Simulation summary

Q: What does r2SCAN give for Zr2InSn (space group P4/mmm)?
A: The cell volume per atom is 22.1 Å^3/atom.

Task: estimate the HSEsol result for SrMgSb (space group I4/mmm, tetragonal).
Answer: computed band gap 0.00 eV

Q: What does HSE06 give for BaMgSe2 (space group Cmcm, orthorhombic)?
A: The computed minimum direct energy gap is 3.043 eV.

Q: What does PBEsol give for Rb2NaRhBr6 (space group P-3m1, trigonal)?
A: The formation energy is -1.34 eV per atom.

Task: estimate the PBEsol result for Rb2InBiI6 (space group R3, rhombohedral) (at 1 GPa).
Answer: lattice constant a 8.667 Å, lattice parameter c 19.89 Å, calculated density 4.837 g/cm³, average distance from each atom to its closest neighbor 3.164 Å, d_min(I–first shell) 3.043 Å and maximum distance from I to its first-shell neighbors 3.177 Å

Q: What does AM05 give for Co2RhAl3 (space group P4/mmm, tetragonal)?
A: The cell volume per atom is 11.9 Å^3/atom.

Q: What does PET-OMat-S (machine-learned potential) give for HfAgGa (space group P-6m2, hexagonal)?
A: The VRH shear modulus G is 53.01 GPa, the Young's modulus (Voigt–Reuss–Hill average) is 138.0 GPa, the C11 is 201.1 GPa, the C12 is 82.83 GPa, the C13 is 78.28 GPa and the C33 is 166.0 GPa.

Task: estimate the r2SCAN result for sinoite (disilicon dinitride oxide).
Answer: computed minimum direct energy gap 5.611 eV

Q: What does rVV10 give for vanadium pentasulfide (space group P2_1/m, monoclinic) (biaxially strained by +0.5% in the (001) plane)?
A: The cell volume per atom is 21.0 Å^3/atom.

Q: What does r2SCAN give for rock-salt silver iodide?
A: The VRH shear modulus G is 11.85 GPa, the Young's modulus (Voigt–Reuss–Hill average) is 32.30 GPa, the C11 is 57.54 GPa, the C12 is 29.88 GPa, the C44 is 10.69 GPa and the frequency of the highest optical mode at Γ in the computed cell is 102.4 cm-1.
Experiment gives AgI (β, P63mc) a shear modulus of 4.4 GPa and a Young's modulus of 12 GPa.

Task: estimate the LDA result for ScPdNiIn (space group F-43m, cubic).
Answer: N(E) within ~0.2 eV of EF 0.541 states/eV per atom and avg. Fermi velocity vF 5.591 10⁵ m/s

Task: estimate the r2SCAN result for Ti4RuCu (space group P4/mmm, tetragonal) (same cell size and shape as Ti4RuAg).
Answer: ρ0 × λ (∥ c) 48.17 10⁻¹⁶ Ω m²

Q: What does HSE06+D3(BJ) give for PtNiO4 (space group C2/m)?
A: The computed band gap is 1.50 eV.

Q: What does r2SCAN give for Ba4HfGe3O12 (space group P4/mmm, tetragonal)?
A: The static dielectric constant is 54.0.

Q: What does MACE-MPA-0 (machine-learned potential) give for BaCdS2O8 (space group R-3) (remark: without LO-TO splitting)?
A: The highest phonon wavenumber at q = 0 (without LO–TO splitting) is 1081 cm-1.

Q: What does r2SCAN give for Li2GaVO4 (space group I-4) (remark: doubtful: two programs disagree under PBEsol)?
A: The largest atomic spin magnetic moment is 1.570 μB.

Q: What does r2SCAN give for BaMgAsBr (space group P4/nmm, tetragonal)?
A: The static dielectric constant is 16.6.

Task: estimate the BLYP result for WRh7 (space group Fm-3m).
Answer: cell volume per atom 15.0 Å^3/atom

Task: estimate the r2SCAN result for Mo4AuC2As (space group P-6m2).
Answer: N(E) within ~0.2 eV of EF 0.588 states/eV per atom

Task: estimate the r2SCAN+D3(BJ) result for Ge3H12GaN (space group R3m, rhombohedral).
Answer: computed minimum direct energy gap 4.686 eV

Q: What does HISS give for NaIn3P2Te2 (space group P-4m2, tetragonal) (biaxially strained by -1% in the (001) plane)?
A: The computed band gap is 1.51 eV.

Task: estimate the r2SCAN+SOC result for HfZrRu2Sn2 (space group P-4m2).
Answer: cell volume per atom 21.1 Å^3/atom

Q: What does SOGGA give for RuPdP (space group F-43m, cubic)?
A: The formation energy is -0.55 eV per atom.

Q: What does HSE06 give for SrHfCoAs2 (space group I-4m2, tetragonal)?
A: The computed band gap is 0.00 eV.